Simulation summary

WC run on L21 InPd₂Gd, +2% (001) biaxial strain finished: density of states within about 0.2 eV of the Fermi level = 0.594 states/eV per atom, mean Fermi velocity = 5.876 10⁵ m/s, spin polarisation near the Fermi level = -2.22 %, largest spin moment on one atom = 6.987 μB
PBEsol run on SrZn2GaGe (space group Imm2) (remark: without LO-TO splitting) finished: top optical phonon = 216 cm⁻¹
LDA run on Ta2GeP (space group Pc) finished: volume = 16.1 Å³ per atom
r²SCAN run on GaCoFeCrC (space group Pmmm) finished: density = 7.499 g/cm³, mean distance to the nearest neighbour = 2.051 Å, mean distance from Co to its 2 nearest neighbours = 1.891 Å, mean distance from Fe to its 2 nearest neighbours = 1.883 Å